| crystal | symmetry | case | theory | remark | result |
|---|---|---|---|---|---|
| orthorhombic Hf0.5Zr0.5O2(100) on amorphous SiO2 | - | O atom (bonded to 2 Si at 1.61 to 1.66 Å with an angle of 122°; 4.2 Å from the defect's centre; 1.6 Å into the amorphous SiO2 from the interface) at an O vacancy (charge +2; 0.4 Å into the orthorhombic Hf0.5Zr0.5O2 from the interface) in a stack | PBEsol ΔSCF on HSE06 geometries | atoms' shifts narrowly missed their lab check; one small model of the interface; the alloy is an ordered stand-in; includes this model's interface dipole | O 1s core-level shift vs. the average line in pristine orthorhombic Hf0.5Zr0.5O2 2.19 eV; initial-state component of the O 1s BE shift with respect to the mean line in undefected orthorhombic Hf0.5Zr0.5O2 0.89 eV; final-state part of the O 1s CLS vs. the mean line in the interior of defect-free o-Hf0.5Zr0.5O2 1.30 eV |
| wurtzite AlN | - | palladium atom occupying an aluminum lattice site (Pd_{Al}), charge 0, spin 3/2, about C3v symmetry, nucleus: Al with 4 N at 1.86 to 1.90 Å, 3.14 Å from the atom with the most spin, mean of 6 alike | DD-PBE0 on HSE06 geometries | the isotropic part lacks core polarization | isotropic ²⁷Al HFCC -1.08 MHz; ²⁷Al anisotropic hyperfine constant b (A∥ = a + 2b) 0.42 MHz |
| cubic Y2O3 | Ia-3 | nitrogen–fluorine defect pair (N_{O}–F_{O}), charge -1, spin 1/2, about C1 symmetry, nucleus: Y with 6 O at 2.24 to 2.38 Å, 3.82 Å from the atom with the most spin | DFT-HSE06 | hardly checked against measurements for such a metal; this charge is never the stable one; the orbital term is left out, and may be large; the isotropic part lacks core polarization | smallest-magnitude principal value of the ⁸⁹Y hyperfine tensor -21.3 MHz; intermediate-magnitude principal component of A(⁸⁹Y) -22.4 MHz; ⁸⁹Y principal hyperfine coupling constant (largest in magnitude) -30.4 MHz |
| the reaction SiH3CH3* → SiH2CH3* + H* on Si-terminated CoSi2(111) precovered with 2.7 Me-amd per nm² | - | 1.49 nm² cell, Me-amd: N,N'-dimethylacetamidinate | r²SCAN+rVV10//rev-vdW-DF2 | the same calculation in rev-vdW-DF2 missed its lab check on clean surfaces' barriers; the layer has a lower arrangement that the search missed; counts from the reactant's rearranged layer; the top may be too high, as its layer is in a higher form than the reactant's; the clean surface's cell may differ in width; it binds differently on the clean surface | transition-state destabilisation relative to the clean surface, both energies referenced to the gas (positive = less stable) 0.18 eV |
| ZrCp2Cl adsorbed on Al-terminated D023-ZrAl3(110) | - | - | optB88-vdW//rev-vdW-DF2 | the same calculation in rev-vdW-DF2 missed its lab check; some starts fell apart, so it may be short-lived | ΔE_form (ref. Zr(s), CH4(g), HCl(g), H2(g)) 6.59 eV |
| ZrSiO4 | I41/amd | P on Si's site next to interstitial H, charge -1, spin 1/2, about C1 symmetry, nucleus: O with 1 Si at 1.61 Å and 2 Zr at 2.19 to 2.23 Å, 2.23 Å from the atom with the most spin | DFT-HSE06 | this charge is never the stable one | ¹⁷O A-tensor eigenvalue of smallest magnitude 2.75 MHz; ¹⁷O principal hyperfine coupling constant (middle by magnitude) 7.61 MHz; ¹⁷O principal hyperfine coupling constant (largest in magnitude) 8.04 MHz; core correction A_1c to the ¹⁷O Fermi-contact hyperfine coupling 0.51 MHz |
| monoclinic ZrO2 | P21/c | Al on Zr's site next to Ga on Zr's site, charge -1, spin 1/2, about C1 symmetry, nucleus: Ga with 4 O at 1.91 to 1.93 Å, part of the defect, 2.69 Å from the atom with the most spin | r²SCAN on HSE06 geometries | this charge is never the stable one; the isotropic part lacks core polarization; in a test radical the isotropic part was over 25% off the all-electron value | A_iso(⁶⁹Ga) -33.3 MHz; ⁶⁹Ga anisotropic hyperfine parameter b (A∥ = a + 2b) -0.56 MHz |
| argutite (GeO2) | - | vacancy–fluorine defect pair (Vac_{O}–F_{O}), charge 0, spin 1/2, about C2v symmetry, nucleus: O with 3 Ge at 1.87 to 1.92 Å, 3.48 Å from the atom with the most spin, mean of 4 alike | DFT-HSE06 | - | ¹⁷O A-tensor eigenvalue of smallest magnitude -2.17 MHz; ¹⁷O principal hyperfine coupling constant (middle by magnitude) -2.30 MHz; ¹⁷O principal hyperfine coupling constant (largest in magnitude) -2.90 MHz; core correction A_1c to the ¹⁷O Fermi-contact hyperfine coupling -0.03 MHz |
| phosphorus-doped oxide (PSG) with 1 P per 8 Si (Si32P4O74 cell) | - | reaction P-O + HBr → P-Br + H-O of one molecule with one P-O bond, one site chosen for a low-lying TS, d(P–O) = 1.6 Å, ∠P–O–P = 133°, 4 O on the attacked P, 2 P on the leaving O | rev-vdW-DF2 on r²SCAN+rVV10 geometries | the same calculation in r2SCAN+rVV10 missed its lab check on reaction energies; the glass is a bond-switching model | ΔE_r with respect to the isolated gas molecule and the empty glass host (exothermic if < 0) 0.87 eV |
| Al2Ti | Cmmm | interstitial N next to a vacancy of Ti, with the a axis shorter than b | PBEsol + defect scattering theory | not checked against measurements | average residual resistivity per at.% over crystal directions, dilute limit 57.1 μΩ cm per at.% |
| a-InGaZnO (In:Ga:Zn = 10:1:1) | - | O atom (bonded to 3 In and 1 Zn; 2.88 Å from the defect) at an O vacancy holding one H (charge -1; as H on metal; the missing O was bonded to 4 In; nearest metals In at 1.7 Å, In at 1.9 Å, In at 2.6 Å, In at 2.6 Å and In at 4.0 Å) | LAK on r²SCAN geometries | such values missed their lab check; a learned potential made the glass; it may ionize in a larger cell; metals trap two of the electrons, and in HSE06 such forms are almost never as stable as charge +1 | C_Q(¹⁷O) 2.93 MHz |
| In-Ga-O in the amorphous phase (In:Ga at. ratio 2:1) | - | O atom (bonded to 3 In; 3.64 Å from the defect) at an O vacancy (charge 0; the missing O was bonded to 2 In and 1 Ga; nearest metals In at 1.7 Å, In at 1.9 Å, Ga at 2.0 Å, In at 3.6 Å and In at 3.8 Å) | HSE06 on r²SCAN geometries | such values missed their lab check; a learned potential made the glass | C_Q(¹⁷O) 5.37 MHz |
| Ge(110), with one H on each top Ge atom | - | etch step F2(g) → F (on a further Ge) + F (on a further H), with the surface's Ge-Ge and Ge-H parted, which frees HF, with the surface's Ge-Ge formed (the first reaction of F2 near the Ge-Ge back bond of (*Ge)(*GeH)GeF2; once the site has reacted with 1 HF), 1.36 nm² cell | transition-state theory on RPBE//r²SCAN+rVV10 | r2SCAN+rVV10 missed its lab check on barriers; another bond may react more easily; the saddle may be that of another motion | decadic logarithm of the barrier-crossing frequency per vacant site in s⁻¹ from the gas at 1 Torr and 25 °C 3.2; decadic logarithm of the barrier-crossing frequency per vacant site in s⁻¹ from the gas at 1 Torr and 250 °C 3.6; decadic logarithm of the barrier-crossing frequency per vacant site in s⁻¹ from the gas at 1 Torr and 600 °C 3.9 |
| zinc-blende ZnSe | F-43m | nitrogen–chlorine defect pair (N_{Se}–Cl_{Se}), charge 0, atom: Zn with 1 N at 1.92 Å and 2 Se at 2.47 Å, 1.9 Å from the defect | DFT-r2SCAN | - | ground-state q_Bader(Zn) 0.91 e; change in Zn Bader charge relative to the perfect crystal 0.10 e |
| a single Mo adatom on Al(111) with Ga in a quarter of its top layer | - | - | RPBE | not checked against measurements; the adatom is only metastable, as it can enter the surface; a lower route may have been missed; the adatom is metastable, as it's lower once it enters or rearranges the surface; functionals disagree on its spin; the added element's arrangement is assumed | E_d (hopping, easiest direction) 0.442 eV |
| Ga-Zn-O in the amorphous phase (Ga:Zn at. ratio 2:1) | - | O atom (bonded to 2 Ga and 1 Zn; 3.09 Å from the defect) at an O vacancy holding one H (charge +1; as H on metal; the missing O was bonded to 2 Ga and 1 Zn; nearest metals Ga at 1.7 Å, Zn at 2.0 Å, Ga at 2.5 Å, Zn at 2.9 Å and Ga at 3.1 Å) | DFT-r2SCAN | such values missed their lab check; a learned potential made the glass; includes a lasting rearrangement of the glass | C_Q(¹⁷O) 5.37 MHz; asymmetry η_Q of the quadrupole coupling tensor 0.71 |
| monoclinic HfO2 | P21/c | N on O's site next to a vacancy of O, on the O site with 3 Hf neighbours at a mean 2.08 Å and the O site with 3 Hf neighbours at a mean 2.08 Å, net spin 0 μB at charge +3 and 1 μB at charge +2, in a metastable form at charge +3 | DFT-HSE06 | a lower electronic state was found; one charge is never the lowest (negative U); the host also self-traps holes; such energies were too low in their lab check | vertical hole photoionization energy of the defect in charge state +3 4.97 eV |
| C on O's site with added H near the interface of amorphous HfO2 on amorphous InGaZnO4 | - | 3.1 Å into the amorphous InGaZnO4 from interface 1 | DFT-HSE06 | one site in one model; one charge is only metastable; the passivant doesn't stay bonded at the defect; includes a wider rearrangement of the stack; an unsure charge correction; its depth differs with its charge; this method missed its lab check | defect level (+7/+6) above E_V of a-InGaZnO4 6.19 eV |
| a-InGaZnO (In:Ga:Zn = 2:1:3) | - | Zn atom (bonded to 5 O at 1.95 to 2.14 Å), sample 6, generated by quenching, no defect introduced | DFT-r2SCAN | such values missed their lab check; a learned potential made the glass | nuclear quadrupole coupling constant C_Q of ⁶⁷Zn 9.8 MHz; asymmetry η_Q of the quadrupole coupling tensor 0.65 |
| B4 ZnO | - | lithium–copper defect pair (Li_{Zn}–Cu_{Zn}), charge -1, spin 1/2, about Cs symmetry, nucleus: O with 3 Zn at 1.96 to 1.97 Å and 1 Cu at 2.01 Å, 2.01 Å from the atom with the most spin, mean of 2 alike | DFT-HSE06 | - | isotropic ¹⁷O HFCC -11.5 MHz; electron–nuclear dipolar coupling constant T for ¹⁷O (A∥ = A_iso + 2T) -5.97 MHz; N↑ − N↓ in the atom's Voronoi cell 0.030 electrons; N_s↑ − N_s↓ in the atom's PAW sphere 0.002 electrons; p contribution to the site's PAW-sphere spin magnetisation 0.026 electrons |
| polar orthorhombic (Pca21) Hf0.5Zr0.5O2 with Ge on 3.12% of the cation sites and Ti on 3.12% of the cation sites | - | zero stress, single Hf15Zr15GeTiO64 SQS cell, homogeneous polarization switching with polar and spacer layers interchanged | DFT-PBEsol | the same calculation in r2SCAN+rVV10 missed its lab check; another path to the same state is lower; real films switch at far lower fields | E_c (intrinsic, max. path slope, forward) 11.9 MV/cm; intrinsic coercive field from the maximum slope of the switching path, backward 12.2 MV/cm |
| (100)-cut slab of B1-GaN (Fm-3m) with 8 cationic layers and vacuum on both sides | - | 2×2 slab, coverage of 2 H2O per 36 Å² on each face | one-shot HSE06 on r²SCAN+rVV10 orbitals and geometries | the same calculation in r2SCAN+rVV10 missed its lab check; it may have no barrier to the lower form; only metastable | surface energy σ (mean of both faces, relative to the crystal and free H2O at 0 K) -1.35 J/m2; adsorption energy per H2O relative to the bare film (negative if favorable) -2.633 eV |
| substitutional Co (on Si) at the (113) twin interface in Strukturbericht C54 TiSi2 | - | areal solute density 1.4 atoms/nm², lattice parameters ordered a < b < c | LAK + Landauer transport | the same calculation in r2SCAN missed its lab check on pure metals' clean boundaries; the solute changed the boundary's structure; may not be converged | added area-specific resistance vs. the undoped boundary 0.24 fΩ m²; area-specific resistance 1.90 fΩ m²; average probability of electron reflection 53.5 %; area-normalized Landauer conductance 0.2812 ×10¹⁵ S/m² |
| P on Ge's site with added H near the interface of pseudomorphic Si0.5Ge0.5 on Si(001) | - | at a depth of 3.5 Å in the Si0.5Ge0.5 from interface 1 | DFT-HSE06 | one site in one model; the passivant doesn't stay bonded at the defect | total spin magnetisation in charge state 0 0.00 μB |
| Si-N cleavage reaction in the SiN_x wet etch by aqueous H3PO4 (model cluster Si(OH)3-NH2) | - | 6 additional explicit water molecules, 1 M etchant, associative mechanism | ωB97M-V/SMD//B3LYP-D4 | this method missed its lab check; the vibrations don't confirm a saddle | electronic energy of the Si–O bond-forming first transition state with respect to the separated reactants -80.8 kJ/mol |
| SiO2 | P41212 | low cristobalite, [110] uniaxial tensile loading, transverse and shear stresses relaxed | DFT-r2SCAN | this method missed its lab check; the structure may change to another form before the highest stress; in r2SCAN an instability sets in before the peak | ideal strength to Young's modulus ratio 1.128 |
| excess Mg atom in non-crystalline Ti42C17N41 | - | geometry-optimized from the largest cavities, site average | DFT-r2SCAN | this method missed its lab check; a learned potential made the glass; single hops understate the barrier to diffusion | solution energy at the transition state of the lowest-barrier hop (bulk Mg reference) 0.17 eV |
| Be-doped rock-salt ZnO (4 Be replacing Zn in 16 formula units) | - | SG P1, 1 SQS cell, unstressed | r²SCAN+rVV10 | not checked against measurements; the rock-salt cell is probably only metastable; the rock-salt cell is far from its ideal form; functionals give different forms of the rock-salt cell | mean Be–X distance (X = bonded atom) 1.639 Å; smallest nearest-neighbor distance around Be 1.536 Å; effective coordination number (ECN) of beryllium 3.7; maximum Be displacement from the ideal position 1.20 Å; mean Zn–X distance (X = bonded atom) 2.065 Å; smallest nearest-neighbor distance around Zn 1.930 Å |
| amorphous Ga-Zn oxide (Ga:Zn = 1:1) | - | O atom (bonded to 2 Ga and 2 Zn; 3.68 Å from the defect) at interstitial H (charge +1; as a hydroxyl; nearest metals Ga at 2.4 Å, Zn at 2.4 Å, Ga at 3.0 Å, Zn at 3.1 Å and Zn at 3.5 Å) | HSE06 on r²SCAN geometries | such values missed their lab check; a learned potential made the glass | C_Q(¹⁷O) 2.52 MHz |
| InF3 (01-12) surface | - | reaction In* + 3 F* + CH3CN(g) → In vacancy + InF3(CH3CN)(g) at a top In atom (originally bonded to 6 F), cell area 1.17 nm² | r²SCAN+rVV10 | not checked against measurements | energy change of the overall reaction per etched atom 3.89 eV |
| low-density non-crystalline InGaZnO4 (mass density 5.53 g/cm³) | - | O atom (neighbours Zn at 1.98 Å (which has 5 O), Zn at 1.99 Å (4 O), Zn at 2.04 Å (4 O), In at 2.05 Å (5 O)), non-defective cell, melt-quench realization 8, spectrum broadened by 1 eV, photon energies calibrated using the experimental ZnO peak | r²SCAN with half a core hole | such values missed their lab check; a learned potential made the glass | O K-edge absorption threshold (taken at a cross-section of 0.25 Mb) 531.35 eV; O K-edge XAS centroid (528–548 eV) 538.80 eV; photon energy of the 1st of 3 absorption maxima at the oxygen K edge 536.6 eV; O K-edge photoabsorption peak location (no. 2 of 3) 538.5 eV; energy of the 3rd of 3 peaks in the O K-edge XAS spectrum 544.0 eV |
| Ga-Zn-O in the amorphous phase (Ga:Zn at. ratio 1:2) | - | O atom (bonded to 1 Ga and 3 Zn; 3.55 Å from the defect) at interstitial H (charge -1; as a hydroxyl; nearest metals Zn at 2.5 Å, Ga at 2.5 Å, Zn at 2.6 Å, Ga at 2.7 Å and Zn at 2.8 Å) | HSE06 on r²SCAN geometries | such values missed their lab check; a learned potential made the glass; it may ionize in a larger cell; metals trap two of the electrons, and in HSE06 such forms are almost never as stable as charge +1 | C_Q(¹⁷O) -1.85 MHz |